Compound & Symmetry & System & Method & Remark & Result \\
\hline
MoWO6 & P4mm & -3% biaxial strain in the (001) plane, other dimensions held & r2SCAN & doubtful: two programs disagree under PBEsol & minimum first-shell coordination distance d$_{min}$ of Mo 1.701 Å \\
Mo$_{4}$Rh$_{8}$Co$_{3}$Ni & No. 8 & - & PBEsol & - & minimum first-shell coordination distance d$_{min}$ of Mo 2.583 Å; first-shell Mo bond distance (max.) 2.741 Å \\